## La4SiO2 (Cmcm)
r2SCAN results
ρ_calc: 6.43 g/cm^3
energy relative to competing phases: 59 meV/atom
energy of cohesion: 5.68 eV atom⁻¹
electronic density of states at the Fermi level N(E_F): 0.43 per eV per atom

## 2H-GaP
derived from the RPA on a second structure type (on r2SCAN's orbitals) results
abs(ΔE_RPA) relative to the B1 phase: 484 meV/atom

## cubic Rb2NaInF6 (Fm-3m)
r2SCAN results
ρ_calc: 4.33 g/cm^3
energy relative to competing phases: -49 meV/atom
energy of cohesion: 4.04 eV atom⁻¹

## rhombohedral SrCoF6 (R-3m)
r2SCAN+U results
atomic volume: 12.2 A^3/atom

## monoclinic CoMnV4O12 (C2/m)
r2SCAN+U results
atomic volume: 11.2 A^3/atom

## NaMgF3 (Pm-3m)
diffusion Monte Carlo on cohesion (with LDA's fixed nodes) results
cohesive energy E_coh from diffusion quantum Monte Carlo: 4.55 eV atom⁻¹

## cubic Ni2TiO4 (Fd-3m)
r2SCAN+U results
modulus of rigidity (G): 75 GPa
tensile modulus: 199 GPa

## TaRu3 (P-6m2), (10-10) surface
r2SCAN results
surface energy γ: 2.54 J m-2

## (10-10)-oriented hexagonal BaRh3Sn2 surface (P6/mmm)
r2SCAN results
surface energy γ: 1.19 J m-2

## (213)-oriented tetragonal Fe2AuGaTe4 surface (I-42m)
r2SCAN+rVV10 results
surface energy γ: 0.44 J m-2

## β-BBO (BaB2O4)
diffusion Monte Carlo on cohesion (with LDA's fixed nodes, against r2SCAN) results
DMC correction to the cohesive energy: -0.07 eV atom⁻¹

## MnAl2 (I4/mmm)
PBEsol+DMFT at 600 K with a fixed double counting, paramagnetic results
calculated paramagnetic-phase band gap from dynamical mean-field theory: 0.0 eV
effective mass enhancement from dynamical mean-field theory: 2.84
Sommerfeld coefficient γ per formula unit from DMFT: 37.8 mJ/(mol K²)
DMFT local moment μ_loc (instantaneous): 2.358 μB
long-time μ_loc (DMFT): 1.48 μB

## hexagonal RbMgBr3 (P6_3/mmc)
r2SCAN+rVV10 results
ρ_calc: 3.82 g/cm^3
energy relative to competing phases: -16 meV/atom
energy of cohesion: 3.27 eV atom⁻¹

## orthorhombic BaSrAuN (Cmcm)
AFQMC on cohesion (with the RPA's size correction) results
AFQMC cohesive energy: 3.637 eV atom⁻¹
relative correlation contribution to the cohesive energy: 59 %

## tetragonal TiH2
derived from the RPA on formation and cohesion (on r2SCAN's orbitals) results
random-phase approximation (RPA) formation energy E_f normalized per H atom: -0.672 eV

## (101)-oriented monoclinic Sc5O7 surface (C2/m)
r2SCAN results
electron work function: 2.69 eV

## rhombohedral HgGa4P4Se (R3m)
r2SCAN results
modulus of rigidity (G): 44 GPa
tensile modulus: 111 GPa

## tetragonal Ru2BeGe (P4/mmm)
r2SCAN+rVV10 results
K_0: 243 GPa

## NaPrTe2 (R-3m)
HSE06 results
remark: 4f levels left out
calculated band gap E_g: 1.72 eV

## rhombohedral ScIn(BO3)2 (R-3)
HSE06 results
bulk modulus calculated with the HSE06 hybrid functional: 174.3 GPa
shear modulus (HSE06): 83 GPa
Young's modulus calculated with HSE06: 215 GPa

## ScIr2O6 (P42/mnm)
r2SCAN results
modulus of rigidity (G): 91 GPa
tensile modulus: 243 GPa

## (100)-oriented tetragonal Cr3GeN surface (P-42_1m)
r2SCAN results
electron work function: 3.57 eV

## tetragonal Cu2InBS4 (I-4)
r2SCAN results
net spin moment: 0.00 μ_B/atom

## Mn2VGa (Fm-3m)
the RPA on a reaction (on r2SCAN's orbitals) results
−ΔE_RPA for N2 uptake: 4.36 eV per molecule